DFT results

Cleavage along a (111) plane decorated with B interstitials in CoSi2 (Fm-3m, No. 225) (CaF2-type structure, B areal density 2.05 nm⁻² or 1 per 4 in-plane primitive cells, neutral supercell, cut between layers spaced 1.53 Å, Si outermost on both faces) was studied in RPBE on rescaled r2SCAN geometries (remark: not checked against measurements), where its change in the rigid work of separation per B atom (from the pure crystal's) equals -0.68 eV, its peak traction (in rigid separation, estimated at r2SCAN's peak opening) equals 23.1 GPa and its relative change in the peak traction (from the pure crystal's, estimated at r2SCAN's peak opening) equals -8.1 %.